DFT results

non-crystalline HfO2 carrying 6.7 fluorine atoms per nm² of surface, F atom (bonded to Cl; F-Cl 1.65 Å) of intact adsorbed ClF3, coverage 0.84 × 10¹⁴ cm⁻²; HSE06 ΔSCF on r²SCAN+rVV10 geometries (remark: its lab check passed, but had no case like this; one small patch, and a learned potential made the glass; the surface is metastable, as it has a lower form; partly dissociated, with a bond stretched by over 18%; at best metastable, as a reacted form is lower; less sure, as electrons probably drifted into a level that the hole pulls down); core-level F 1s binding energy (from the vacuum level of the adsorbate-free surface, calibrated to one measured line): 691.64 eV
GaN(0001) with an overlayer of Al2O3, added F atom (bonded to 2 Ga at 2.06 to 2.16 Å with an angle of 121°; 1.3 Å into the GaN from the interface at the Ga face (0001) of GaN) at an N vacancy with added F (charge +2; 1.3 Å into the GaN from the interface at the Ga face (0001) of GaN) in a stack; PBEsol ΔSCF on HSE06 geometries (remark: atoms' shifts narrowly missed their lab check; one small model of the interface; the glass has partly ordered); core-level F 1s binding energy (from the valence band maximum of GaN, calibrated to one measured line): 685.78 eV
bare Ge(100), with buckled dimers (p(2×2)), F atom (in F4W; bonded to W; F-W 1.84 Å; one of 2 alike) of the adsorbed product of the step WF5* → WF4* + F* (earlier: WF6 dissociates at its bond to F), coverage 0.78 per nm²; HSE06 ΔSCF on r²SCAN+rVV10 geometries (remark: its lab check passed, but had no case like this; the product may have lower forms; less sure, as electrons probably drifted into a level that the hole pulls down); core-level F 1s binding energy (from the vacuum level of the adsorbate-free surface, calibrated to one measured line): 689.38 eV
amorphous InGaZnO4 with 6.9 OH per nm², F atom (in a molecule with no bond to the surface; bonded to Cl; accepting an H bond from O; one of 2 alike) of intact adsorbed ClF3, coverage 0.86 per nm²; PBEsol ΔSCF on r²SCAN+rVV10 geometries (remark: its lab check passed, but had no case like this; one small patch, and a learned potential made the glass; the surface is metastable, as it has a lower form; at best metastable, as a reacted form is lower; less sure, as electrons probably drifted into a level that the hole pulls down; a charge-transfer final state, so the main line may lie higher); core-level F 1s binding energy (from the vacuum level of the adsorbate-free surface, calibrated to one measured line): 690.40 eV